According to r2SCAN with HSE06 band edges, an antimony-for-germanium substitution (Sb<sub>Ge</sub>) in Cu<sub>2</sub>HgGeSeS<sub>3</sub> in Cm, #8 (in the growth that favours it most) has a defect formation energy of the +1 charge state for E<sub>F</sub> at the valence band edge of 0.60 eV, a defect formation energy of the 0 charge state for E<sub>F</sub> at the valence band edge of 1.44 eV and a defect formation energy of the -1 charge state for E<sub>F</sub> at the valence band edge of 2.46 eV.
At the r²SCAN level, the (110) surface of Ti2VAl3 in Cmmm (ending in half a plane of V over Al) shows a work function of 3.9 eV.
At the HSE level, Ag on Zn's site next to Si on Zn's site in wurtzite ZnO in P63mc shows a M<sub>tot</sub> (q = +2) of 1 μB and a M<sub>tot</sub> (q = +1) of 0 μB.
At the HSE level, a lithium–lithium defect pair (Li<sub>Al</sub>–Li<sub>Al</sub>) in wurtzite aluminum nitride (remark: the host may rearrange around Li_Al–Li_Al(0); Li_Al–Li_Al can rearrange into a lower defect) shows an E<sub>b</sub> ((Li<sub>Al</sub>–Li<sub>Al</sub>)[0] formed from Li<sub>Al</sub>[0] + Li<sub>Al</sub>[0], > 0 is attractive) of 1.01 eV.
According to HSE, the (10-2) surface of SrCa(O2)2 in C2 (ending in O over O and SrCa, from the bulk band edges) has an IP of 5.7 eV.
At the r²SCAN level, the (0001) Zr<sub>5</sub>Al<sub>4</sub> surface in P6<sub>3</sub>/mcm, #193 (top layer Zr<sub>2</sub>Al, then Zr<sub>3</sub>Al<sub>3</sub>) shows a work function of 3.1 eV.
At the HSE level, Mg on Ti's site next to interstitial H in rutile TiO2 in P42/mnm (remark: sensitive to the host's soft mode) shows a M<sub>tot</sub> (q = -1) of 0 μB.
According to r2SCAN+rVV10 with HSE06 band edges, a calcium antisite on the magnesium site (Ca<sub>Mg</sub>) in Ca<sub>5</sub>MgTe<sub>6</sub> in C2/m, #12 (in the growth that favours it most) (remark: Its formation energy is below zero at every Fermi level, so either the crystal takes up this defect in bulk, or a competing phase that would limit it isn't listed) has a defect formation energy at mid-gap of -0.20 eV.
At the HSE level, the (010) surface of C20H24N2O14Rb2 in P-1 (ending in H over 2 H, from the bulk band edges) shows an IP of 6.6 eV.
At the r²SCAN level, the (10-11) hexagonal sodium phosphide surface in P6<sub>3</sub>/mmc, #194 (top layer Na, then 2 Na, from the bulk band edges) shows an E<sub>vac</sub> − E<sub>CBM</sub> of 1.7 eV.
According to r²SCAN, the (11-21) LaRh<sub>3</sub>Ga<sub>2</sub> surface in P6/mmm, #191 (top layer a half layer of Rh, then LaRh<sub>2</sub>Ga<sub>2</sub>) has a directionally averaged tensile surface stress of 1.6 N/m.
According to r²SCAN, a random alloy of Ba0.25Ca0.75WO4 in I41/a has a mixing energy of 20.5 meV/atom, a regular-solution interaction parameter of 0.655 eV per shared site, a density of 6.20 g/cm3 and an excess volume relative to Vegard's law of 0.3 %.
According to r2SCAN with HSE06 band edges, interstitial H in Sr2MgMoO6 in I4/m (remark: further charges may be stable) has a (+1/0) donor level above the valence band of 2.83 eV and a (+1/0) donor level below the conduction band of 0.71 eV.
According to r2SCAN with HSE06 band edges, P on N's site in α-SrCN2 in Pnma (site 4c at 0.42 0.25 0.32) (remark: further charges may be stable) has an unpaired electron number in the q = +1 state of 1 and an unpaired electron number in the q = 0 state of 0.00.
According to r2SCAN+rVV10 with HSE06 band edges, a nitrogen-for-selenium substitution (N<sub>Se</sub>) in cristobalite-like germanium diselenide in I-42d, #122 (in the growth that favours it most) (remark: further charges may be stable) has a defect formation energy of the +1 charge state for E<sub>F</sub> at the valence band edge of 3.07 eV, a defect formation energy of the 0 charge state for E<sub>F</sub> at the valence band edge of 3.02 eV and a defect formation energy of the -1 charge state for E<sub>F</sub> at the valence band edge of 3.57 eV.
At the r2SCAN+rVV10 level, ordered Mg<sub>0.2</sub>Hg<sub>0.8</sub>Se in I-4m2, #119 shows a volume per atom of 28 A^3/atom.